DFT results

According to transition-state theory on optB88-vdW//r2SCAN+rVV10 (no better than guessing on published processes), the initial uptake of tricarbonyl(trimethylenemethane)ruthenium with no inhibitor on clean (0001) surface of cobalt in comparison with amorphous SiO2 bearing 4.1 OH per square nanometer (precursor pressure at the surface 10 Pa) (remark: r2SCAN+rVV10 missed its lab check on sticking probabilities; first steps on ideal surfaces, not a film's selectivity; one patch of a glass that a learned potential made; the limits are for a further step that takes 1 s or no time; the reference surface relaxed to a lower form; the slab has a lower form; this approach missed its lab check on selectivity; uptake on Co(0001) may be too high) has a lower bound on the uptake rate on Co(0001) relative to that on SiO2 at 250 °C, as log10 of 4.7, a lower bound on the uptake rate on Co(0001) relative to that on SiO2 at 350 °C, as log10 of 4.8, an upper end of the range of log10(rate on Co(0001) / rate on SiO2) for uptake at 250 °C of 6.9 and an upper end of the range of log10(rate on Co(0001) / rate on SiO2) for uptake at 350 °C of 8.7.